DFT results

Calculations on a shorted capacitor of wurtzite AlN (0001) between Si-ended CoSi2(001) electrodes (8 cation planes thick, fluorite-type CoSi2 strained to fit the film, abrupt single-domain model, at the interface that the polarization points away from) with r²SCAN+rVV10 (remark: not checked against measurements; an electrode reconstructed) yield an areal density of contacts from the film's N to the electrode's Si of 12.0 per nm², a shortest length of contacts from the film's N to the electrode's Si of 1.86 Å and a mean length of contacts from the film's N to the electrode's Si of 1.90 Å.

With r²SCAN+rVV10, we obtain for a short-circuited MIM structure (insulator: wurtzite AlN(0001), electrodes: WSi2(110)) (8 cation planes thick, tetragonal WSi2 strained to fit the film, abrupt single-domain model, at the interface that the polarization points away from) (remark: not checked against measurements; an electrode reconstructed) an areal density of contacts from the film's N to the electrode's Si of 5.3 per nm², a shortest length of contacts from the film's N to the electrode's Si of 1.77 Å, a mean length of contacts from the film's N to the electrode's Si of 1.82 Å, an areal density of contacts from the film's N to the electrode's W of 6.7 per nm², a shortest length of contacts from the film's N to the electrode's W of 2.32 Å and a mean length of contacts from the film's N to the electrode's W of 2.44 Å.